First-principles data

When Y$_{2}$SbTe (space group Fd$\bar{3}$m) is calculated with SCAN+rVV10 (remark: doubtful: it includes the strain energy of another functional's geometry), the ΔH$_{f}$ is -1.43 eV atom⁻¹.
When Pt$_{3}$Al$_{5}$ (space group C2/m) is calculated with WC (remark: doubtful: it includes the strain energy of another functional's geometry), the ΔH$_{f}$ is -0.66 eV atom⁻¹.
When Zr$_{6}$TiV$_{3}$Ag$_{2}$ (space group Cmcm) is calculated with SevenNet-l3i5 (machine-learned potential) (remark: not the ground state), the ΔH$_{f}$ is 0.02 eV atom⁻¹.
We ran AM05 on HfZrN$_{2}$ (space group C2/m) (remark: doubtful: it includes the strain energy of another functional's geometry) and found that its ΔH$_{f}$ is -1.85 eV atom⁻¹.
When Ti$_{3}$IrPd$_{2}$Ge$_{2}$Si (space group Amm2) is calculated with SCAN (remark: doubtful: it includes the strain energy of another functional's geometry), the ΔH$_{f}$ is -0.89 eV atom⁻¹.
When La$_{2}$C$_{2}$N$_{4}$O (space group C2/c) is calculated with PBEsol, the ΔH$_{f}$ is -1.38 eV atom⁻¹.
We ran SevenNet-l3i5 (machine-learned potential) on Cs$_{2}$CdSnTeSe$_{3}$ (space group Cmm2) and found that its ΔH$_{f}$ is -0.80 eV atom⁻¹.
We ran optPBE-vdW on Ru4Rh (space group I4/m) and found that its ΔH$_{f}$ is 0.07 eV atom⁻¹.
We ran BLYP+D3(BJ) on Mg$_{2}$SnTe$_{4}$ (space group I$\bar{4}$2m) and found that its ΔH$_{f}$ is -0.53 eV atom⁻¹.
When IrCo$_{2}$PdGa$_{4}$ (space group R$\bar{3}$m) is calculated with GAM, the ΔH$_{f}$ is -0.56 eV atom⁻¹.
When Ba$_{2}$Al$_{3}$GaO$_{8}$ (space group P3) is calculated with PBEsol+D3 (remark: doubtful: it includes the strain energy of another functional's geometry), the ΔH$_{f}$ is -2.84 eV atom⁻¹.
We ran LDA on BaHfAs$_{2}$O$_{8}$ (space group P$\bar{3}$m1) (remark: doubtful: it includes the strain energy of another functional's geometry) and found that its ΔH$_{f}$ is -2.42 eV atom⁻¹.